We ran r²SCAN on neutral O in an interstitial position in WTa8 (I4/mmm) (27-atom cell) and found that its max. displacement of host atoms is 0.381 Å.

We ran r²SCAN on Pb substituting for Sr (site 2 of 2) in Ba3Sr4O7 (Immm) (1 in 8) and found that its calculated largest spacing between adjacent energy levels near the Fermi level is 2.962 eV and its calculated HOMO-LUMO gap is 2.962 eV.

When a freestanding sheet of PtS2 (P6_3mc) (2 layers) is calculated with HSE06+D3(BJ) (remark: doubtful), the IP is 6.49 eV.

We ran GGA-PBEsol on Cu2NiMg4(0001) (R-3m) (21.0 Å film) and found that its surface energy γ is 0.88 J/m².